Calculated properties

Within r²SCAN+rVV10, S-site I in triclinic Ge4SeS3 (P-1) (an ordered alloy, on the 2i site with 3 Ge neighbours at a mean 2.43 Å) is found to have a distance from the I atom to its nearest neighbour, Ge (charge +1) of 2.79 Å and a displacement of the I atom from the lattice site (charge +1) of 0.10 Å.
HfO2 (tetragonal, P42/nmc) with 1.56% of the anions replaced by Se (stress-free, Hf32O63Se cell) was studied in r²SCAN+rVV10 (remark: this method missed its lab check; the tetragonal cell is distorted, and is tetragonal only on average; the cell is held, and may deform if free), where its mean static permittivity (at fixed strain) equals 37.2, its lowest principal static permittivity (at fixed strain) equals 17.4, its middle principal static permittivity (at fixed strain) equals 38.5 and its highest principal static permittivity (at fixed strain) equals 55.7.
Within r²SCAN-D4//ωB97X-D3(BJ), the reactant complex of the gas-phase protolysis WHCp2Cl + HCl → WCp2Cl2 + H2 (singlet) (remark: not checked against measurements) is found to have an enthalpy at 298 K relative to the separated reactants of -35.7 kJ/mol.
F-covered α-quartz SiO2(0001) (9.7 F nm⁻²) with 4.2 HF nm⁻² adsorbed (1.44 nm² cell) was studied in r²SCAN+rVV10 (remark: a rebuilt layer, which a real surface needn't reach), where its mean Bader charge before the modification (lifted surface O bonded to 1 H of the added atoms) equals -1.68 e, its mean Bader charge after the modification (lifted surface O bonded to 1 H of the added atoms) equals -1.50 e, its mean length of the intact back bonds to Si before the modification (lifted surface O bonded to 1 H of the added atoms) equals 1.611 Å and its mean length of the intact back bonds to Si after the modification (lifted surface O bonded to 1 H of the added atoms) equals 1.602 Å.
Within r²SCAN+rVV10//rev-vdW-DF2, the reaction AlH3(N(CH3)3)* → AlH2(N(CH3)3)* + H* on Al/Ir-terminated IrAl(110) precovered with 6.8 Cl per nm² (1.02 nm² cell) (remark: the same calculation in rev-vdW-DF2 missed its lab check on clean surfaces' barriers; the saddle has no imaginary mode on a rigid slab; any barrier to entering the layer is left out) is found to have an energy of the transition state relative to the gas-phase reactant of -3.61 eV.
Within r²SCAN ΔSCF on r²SCAN+rVV10 geometries, a Cl atom (bonded to 3 Ta of the surface) of the adsorbed product of the step AlCl3 → AlCl2* + Cl* on bare Ta(110) (coverage 0.81 per nm²) (remark: not checked against measurements; the product may have lower forms) is found to have a core-level Cl 2p3/2 binding-energy shift (relative to Cl bonded to Al in gaseous AlCl3, after adding the adsorbate-free surface's work function) of -1.81 eV, an initial-state part of the Cl 2p3/2 shift (relative to Cl bonded to Al in gaseous AlCl3, after adding the adsorbate-free surface's work function) of 1.50 eV and a final-state (screening) part of the Cl 2p3/2 shift (relative to Cl bonded to Al in gaseous AlCl3, after adding the adsorbate-free surface's work function) of -3.31 eV.
Within HSE06 on r²SCAN geometries, hexagonal AlN (P63mc) with S substituting for 6.25% of the N atoms (3.0×10²¹ cm⁻³) (periodic array of neutral dopants, at the undoped r2SCAN lattice, no spin-orbit coupling) (remark: not checked against measurements) is found to have a calculated mean energy of the majority-spin impurity band in the gap (above the valence band edge) of 3.48 eV, a calculated bottom of the majority-spin impurity band in the gap (above the valence band edge) of 2.92 eV, a calculated top of the majority-spin impurity band in the gap (above the valence band edge) of 3.76 eV, a filling of the majority-spin impurity band in the gap of 100 %, a share on S of the majority-spin impurity band in the gap of 1 % and a share on S's neighbors of the majority-spin impurity band in the gap of 38 %.
H_i near the HfO2/GaAs(110) interface (0.0 Å into the GaAs from interface 2, the lower (110) face of GaAs against HfO2, bonded to 1 H at charge +1, bonded to 1 Hf at charge -1, Fermi level at the VBM of GaAs, against H2 molecules) was studied in HSE06 (remark: one site in one model; not checked against measurements), where its formation energy (charge -1) equals 1.66 eV.